DFT results

When C on N's site with added H near the interface of Si3N4 on the polar faces of GaN (d = 6.0 Å into GaN, interface 2: N-polar GaN(000-1)/Si3N4) is calculated with r2SCAN meta-GGA (remark: one site in one model; shallow levels aren't counted), the charge state stable throughout the band gap of GaN is 0.00 e.